{"compound": "clean m-HfO2(001)", "system": "surface Hf atom (bonded to 5 O, and to N of the adsorbate; 0.9 Å below the adsorbate-free surface's top heavy atom) beside intact adsorbed N2O, adsorption density 0.95 nm⁻²", "method": "PBEsol ΔSCF on r²SCAN+rVV10 geometries", "remark": "its lab check passed, but had no case like this; the surface is metastable, as it has a lower form; less sure for a transition metal in a compound", "hafnium 4f7/2 core-electron binding energy shift (ΔCEBE) from the same level in the substrate [eV]": 0.31}